First-principles data

| formula | space group | case | method | remark | result |
|---|---|---|---|---|---|
| Al3Ga4H4K8MnO20 | No. 1 | - | HSE06 | - | theoretical band gap 1.86 eV |
| CCr3FeNiSi(100) surface | No. 216 | - | r²SCAN | - | work function 3.84 eV |
| Ag2AlIO6 | No. 225 | - | HSE06 | - | theoretical band gap 1.43 eV |
| N4SiSnZn2 | No. 7 | - | r2SCAN+rVV10 | - | formation energy -0.58 eV/atom |
| Mo2O7Zr | No. 14 | - | r2SCAN+rVV10 | - | formation energy -2.57 eV/atom |
| Cu2LiNdO4 | No. 123 | - | r²SCAN | - | density 5.71 g/cm³ |
| Al2Cu2FeLiO6 | No. 166 | - | r2SCAN+U | - | bulk modulus 159 GPa |
| Cu3O4Ta | No. 189 | - | r²SCAN | - | magnetic moment 0.00 μB/atom |
| GeIr5Mo4 | No. 10 | non-spin-polarized | r²SCAN | - | density 16.05 g/cm³; cohesive energy 6.47 eV/atom; states at Fermi level 0.559 per eV per atom |
| La5V2O12 | C2 | - | r2SCAN+U | the magnetic order is undecided | magnetic moment 0.05 μB/atom |
| MnGa | I41/amd | - | r²SCAN | - | energy above competing phases 27 meV/atom; states at Fermi level 0.30 per eV per atom |
| Mn2O6TiW | No. 1 | - | r2SCAN+U | - | largest atomic moment 4.15 μB; magnetisation 0.82 T; lead of parallel spins over the best other order -58 meV per magnetic atom |
| Na2CrN2 | Ibam | double counting: following, bands: r2scan, kelvin: 600 | r2SCAN+DMFT at 600 K | - | magnetic ions' share of the states at the poorer edge of the gap by DMFT, taken as 0 if there is no gap or a wide band sets it 0.00 % |
| Ni4AgZn4Al | P4/mmm | - | r2SCAN+rVV10 | - | density 8.55 g/cm³; energy above competing phases 14 meV/atom; cohesive energy 3.62 eV/atom; states at Fermi level 0.41 per eV per atom |
| LuRu4Sn2Ta(01-15) surface | No. 166 | - | r²SCAN | - | surface energy 2.22 J/m2 |
| GaLi5S4 | No. 111 | - | r2SCANh | - | formation energy -1.31 eV/atom |